DFT results

(110)-oriented NiIr2 surface (Immm), 13.0-Å-thick slab by GGA-PBEsol => workfunction 5.53 eV
HfRhAs (Pnma) by r²SCAN => unit-cell parameter a 6.578 angstrom, cell length b 3.901 angstrom, c-axis lattice parameter 7.564 angstrom, ρ_calc 12.19 g/cc, mean nearest-neighbor separation 2.569 angstrom, shortest interatomic contact 2.485 angstrom
Sn5GeSe6 (C2/m) by HSE (remark: doubtful: it includes the strain energy of another functional's geometry) => ΔE_f -0.34 eV/atom
Ga2Hf8C3N3 (P-3m1), neutral gallium on the carbon site (Ga_C) (site 1 of 2), calculated in a cell of 48 atoms by vdW-DF3-opt2 => density of electronic states g(E) within roughly 0.4 eV on either side of the Fermi level 0.297 states/eV per atom
TiW3N4 (Imm2), neutral N vacancy (next to 2 Ti and 4 W), 32-atom cell by r²SCAN => mean outward displacement of first-shell atoms from the defect site -0.009 angstrom, maximum change in position of a host atom 0.073 angstrom
Ba4AgGe (C2/c), neutral Ge-on-Ag antisite, 24-atom cell, from the pure elements by MACE-MPA-0 (machine-learned potential) => defect formation enthalpy ΔH_f -0.86 eV
Sn2Si3C2Ge3 (C2), indium replacing tin (In_Sn), 1/6 substitution by GGA-PBEsol => substitution energy E_sub 0.35 eV
FeSi (iron monosilicide) (Pm-3m), lead replacing silicon (Pb_Si), 1/16 substitution by r2SCAN+SOC (remark: doubtful: the average over energy may be far from the value at the Fermi level itself, and can even change the other way) => density of electronic states g(E) within roughly 0.4 eV on either side of the Fermi level 0.483 states/eV per atom
Ni7Fe2Y2La (C2) by GGA-PBEsol => spin polarization near E_F -41.13 %, maximum site-projected spin moment 2.259 μB, energy of mixing ΔE_mix (reference states: LaY2Ni9 and LaY2Fe9, both in space group R-3m) 20.14 meV/atom
(100)-oriented Au2Pd6Zr surface (C2/m), 8.4-Å-thick slab by SevenNet-0 (machine-learned potential) => surface energy σ 1.25 J/m^2
RuLa2N3 (Immm), neutral missing nitrogen atom (v_N) (next to 2 Ru), calculated in a cell of 30 atoms by HSEsol => density of electronic states g(E) within roughly 0.4 eV on either side of the Fermi level 0.372 states/eV per atom
(10-10)-oriented Pb3MgS4 surface (R-3m), 5.8-Å-thick slab by GGA-PBEsol (remark: doubtful: the gap is so narrow that the bands may be crossed or inverted) => calculated E_g^dir 0.486 eV
Ga2InAg (P4/mmm), gold replacing silver (Au_Ag), 1/8 substitution by r2SCAN+SOC => density of electronic states g(E) within roughly 0.4 eV on either side of the Fermi level 0.344 states/eV per atom
(010)-oriented TiRb2F5 surface (Immm), 12.6-Å-thick slab by SevenNet-l3i5 (machine-learned potential) => surface energy σ 0.36 J/m^2
ZnKP, (11-20) thin film, t ≈ 8 Å, outermost K atoms replaced with Cs by r²SCAN => calculated electronic band gap 1.64 eV
VY2AsO8 (I-4m2) by GGA-PBEsol => average volume per atom 13.1 Å³ per atom
SrNb2O6 (Pbam) by TM (remark: doubtful: it includes the strain energy of another functional's geometry) => ΔE_f -2.94 eV/atom
RhPt2Zn4 (I4/mmm), Al substituting for Zn, 6.25% Al by GGA-PBEsol => density of electronic states g(E) within roughly 0.4 eV on either side of the Fermi level 0.291 states/eV per atom
(001)-oriented Ti2GeO6 surface (P42/mnm), 17.6-Å-thick slab by r²SCAN => surface energy σ 2.04 J/m^2
ScAlO3, (010) film, about 8 Å thick (on the ordered crystal's own axes), with Ga for the outermost Sc by DFT-LDA => valence band maximum below the vacuum level 6.68 eV
PdPtBa2, (100) thin film, thickness ≈ 11 Å, indices referred to the ordered cell, Au substituted for the outermost Pd by GGA-PBEsol => workfunction 2.64 eV
Bi2Zr6Mg (P31m), neutral missing bismuth atom (v_Bi), calculated in a cell of 27 atoms by HSEsol => density of electronic states g(E) within roughly 0.4 eV on either side of the Fermi level 0.686 states/eV per atom
LiMnO2 (Fddd) by PBEsol+U => calculated largest energy gap near the Fermi level 1.977 eV, calculated HOMO-LUMO energy gap ΔE_HL 1.977 eV
chalcopyrite ZnGeP2 (I-42d), Ir substituting for Ge, 1 in 8 by r²SCAN (remark: doubtful) => substitution energy E_sub 0.75 eV
Ti8CN4 (P-4m2), Mn substituting for Ti (site 1 of 4), 1 in 16 by MACE-MPA-0 (machine-learned potential) => substitution energy E_sub 2.01 eV
chalcopyrite silver aluminum sulfide (I-42d), neutral missing aluminum atom (v_Al), calculated in a cell of 40 atoms by r2SCAN+D4 (remark: doubtful: the moment doesn't fit the electron count, so bands are partly filled on this k-mesh) => total magnetization of the cell 0.745 μB, maximum site-projected spin moment 0.067 μB
3R beta-CuCNS (R3m), Br substituting for S, 1 in 8 by mBEEF (remark: doubtful: it includes the strain energy of another functional's geometry) => substitution energy E_sub 3.23 eV
Sr2CuO3 (distrontium cuprate) (Immm), hydrogen replacing oxygen (H_O) (next to 2 Cu), 3.7% H doping by TM => density of electronic states g(E) within roughly 0.4 eV on either side of the Fermi level 0.147 states/eV per atom
(100)-oriented IrCeGe3 surface (I4mm), 4.4-Å-thick slab by PET-OMat-S (machine-learned potential) => surface energy σ 0.78 J/m^2
(11-20)-oriented ZnMgSr2 surface (R3m), 9.5-Å-thick slab by WC (remark: doubtful: it includes the strain energy of another functional's geometry) => surface energy σ 0.68 J/m^2
Bi2Sb2S3Se3, neutral S-on-Bi antisite (3-fold site) in a sheet, 30-atom cell, from the pure elements by HSE => defect formation enthalpy ΔH_f 1.65 eV
Ga3InSe4 (Cm), ultrathin sheet, 2-layer-thick film by r2SCAN+D4 (remark: doubtful) => valence band maximum below the vacuum level 5.91 eV